S substituting for Co at the coincidence interface of Si-terminated CoSi2(111) with Ru(0001), most stable site, 1 solute atom per 0.86 nm² of interface area, commensurate at 7:13 surface cells, rotation 5.2°, ε(Ru) = 2% and 2% by DFT-r2SCAN (remark: an idealized interface, with no sites tried inside the Ru) => shortest S-Si distance from the solute 2.35 Å, Bader charge of the S solute -1.37 e, V_Voronoi of the S solute 16.1 Å³
S substituting for Co at the coincidence interface of B20 CoSi(001) with O-terminated α-quartz SiO2(0001), most stable site, one solute atom per 1.54 nm², matched at 8:7 surface cells, rotated by 0°, SiO2 strained by 2.9% and 1.8% by DFT-r2SCAN (remark: an idealized interface, with no sites tried inside the SiO2; the partner has distorted; the host has moments that may be an artifact; the interface was relaxed in a higher electronic state) => shortest S-Si distance from the solute 2.10 Å, shortest S-Co distance from the solute 2.30 Å, shortest S-O distance from the solute 2.80 Å, Bader charge of the S solute -1.23 e, V_Voronoi of the S solute 18.2 Å³
S occupying a Si site at the coincidence-site-lattice Σ5 (310)[001] symmetric tilt boundary in fluorite NiSi2, preferred segregation site, areal solute density 1/0.92 nm⁻² by DFT-r2SCAN => shortest S-Si distance from the solute 2.17 Å, shortest S-Ni distance from the solute 2.21 Å, Bader charge of the S solute -1.32 e, V_Voronoi of the S solute 17.2 Å³
S atom occupying an interfacial Si site in the NiSi2(111)/3C-SiC(111) coincidence structure (both slabs Si-terminated), ground-state solute site, one solute per 1.13 nm² of interface, lattice-matched at 9:13 surface cells with a 13.9° twist, SiC strained by 2.9% and 2.9% by DFT-r2SCAN (remark: an idealized interface, with no sites tried inside the SiC) => shortest S-Si distance from the solute 2.15 Å, shortest S-Ni distance from the solute 2.20 Å, shortest S-C distance from the solute 2.90 Å, Bader charge of the S solute -1.07 e, V_Voronoi of the S solute 15.7 Å³
S substituting for Mo at the coincidence interface of tetragonal MoSi2(110) with Ti(0001), most stable site, 1 solute atom per 0.71 nm² of interface area, commensurate at 4:9 surface cells, rotation 0.1°, ε(Ti) = 2.8% and 2.5% by DFT-r2SCAN (remark: an idealized interface, with no sites tried inside the Ti) => shortest S-Si distance from the solute 2.27 Å, shortest S-Ti distance from the solute 2.55 Å, shortest S-Mo distance from the solute 2.76 Å, V_Voronoi of the S solute 15.8 Å³
S substituting for Ni at the coincidence interface of Pnma NiSi(010) with two sheets of graphene, most stable site, one solute atom per 1.13 nm², matched at 4:21 surface cells, rotated by 12.6°, graphene strained by 2.4% and 1% by r²SCAN+rVV10 (remark: an idealized interface, with no sites tried inside the graphene) => shortest S-Si distance from the solute 2.18 Å, shortest S-Ni distance from the solute 2.22 Å, shortest S-C distance from the solute 2.89 Å, Bader charge of the S solute -1.19 e, V_Voronoi of the S solute 18.1 Å³